Q: What does r²SCAN+U give for K2PbPuCl8 [P2/m]?
A: The Pu 5f PDOS per atom integrated over occupied states is 4.8, the occupied Pu 5f band centre relative to the VBM is -2.55 eV, the Cl 3p PDOS per atom integrated over occupied states is 5.5 and the occupied Cl 3p band centre relative to the VBM is -2.01 eV.